* bare cubic TaN(100), distorted, P atom (bonded to N and 2 Ta of the surface) of reacted PCl3 (split into P (on N and Ta) and 3 × Cl (on Ta)), coverage 0.65 per nm²: r²SCAN ΔSCF on r²SCAN+rVV10 geometries (remark: its lab check passed, but had no case like this; the thin slab distorts; the surface is metastable, as it has a lower form; the slab is probably too thin, so it may be 0.4 eV off; other products may be lower) P 2p3/2 BE (vs. E<sub>F</sub>, one-point calibration to experiment) 128.98 eV